Simulation summary

Within r2SCAN+rVV10, the (0 0 1) face of monoclinic Ca5P3 in C2/m is found to have an E_surf of 0.8 J/m^2.